With LAK, we obtain for Sr5Al9 (space group R-3m) (r2SCAN structure) a product ρλ of resistivity and mean free path (constant mean free path, along a) of 19.7 ×10⁻¹⁶ Ω m², a product ρλ of resistivity and mean free path (constant mean free path, along c) of 98.7 ×10⁻¹⁶ Ω m² and a product ρλ of resistivity and mean free path (constant mean free path, from the conductivity's mean over directions) of 26.8 ×10⁻¹⁶ Ω m².